## low-density a-InGaZnO4 (ρ = 4.75 g/cm³), O atom (bonded to 1 In and 2 Ga; 2.00 Å from the defect) at interstitial H (charge +1; as a hydroxyl; nearest metals In at 2.8 Å, In at 2.8 Å, Ga at 2.8 Å, In at 2.9 Å and Ga at 2.9 Å)
r2SCAN meta-GGA results
remark: such values missed their lab check; a learned potential made the glass
nuclear quadrupole coupling constant C_Q of ¹⁷O: 5.40 MHz
asymmetry parameter η of the electric field gradient tensor: 0.03